## calcium mercury phosphide Ca2HgP2 (I4/mmm, tetragonal)
PBEsol+D3 results
mean atomic volume: 25.8 Å^3/atom

## Hf-V-W compound HfV4W (F-43m, cubic)
PET-OMat-S (machine-learned potential) results
vL (polycrystal): 4.579 km s⁻¹
isotropic aggregate VS: 1.768 km s⁻¹
elastic Debye temperature θD: 241.0 K

## titanium nickel phosphide TiNi5P (P4/mmm, tetragonal)
hybrid DFT (HSE06) results
heat of formation: -0.48 eV/atom

## Hf2TaWS4Se4 (C2/m)
DFT (LDA) results
remark: doubtful: it includes the strain energy of another functional's geometry
heat of formation: -1.07 eV/atom

## iridium indium boride Ir2In2B (Immm, orthorhombic), external pressure of 1.5 GPa
r2SCAN+SOC results
mean atomic volume: 15.8 Å^3/atom

## Ca5SrSb3At3 (Cm, monoclinic), external pressure of 6 GPa
DFT-PBEsol results
remark: doubtful
average high-frequency dielectric constant: 8.980
directionally averaged long-wavelength refractive index: 2.997

## GaAl6P7 (I-4m2)
PET-OMat-S (machine-learned potential) results
mean atomic volume: 20.9 Å^3/atom

## niobium tungsten titanium silicide NbWTi2Si4 (Pmm2, orthorhombic)
BEEF-vdW results
DOS near EF (about ±0.2 eV): 0.540 states/eV per atom

## Zr3Mg2 (R-3m)
MACE-MPA-0 (machine-learned potential) results
elastic stiffness constant C44: 34.35 GPa
νH: 0.338
vL (polycrystal): 4.700 km s⁻¹
isotropic aggregate VS: 2.328 km s⁻¹
elastic Debye temperature θD: 276.2 K

## Cs2Al2P2S (C2/m)
PBEsol0 results
computed Eg^dir: 3.463 eV

## LuRuZn2 (I4/mmm)
DFT-PBEsol results
electron-phonon resistivity at 300 K: 14.0 micro-ohm cm

## strontium nickel silicide SrNiSi (P4/nmm, tetragonal)
BEEF-vdW results
mean atomic volume: 23.7 Å^3/atom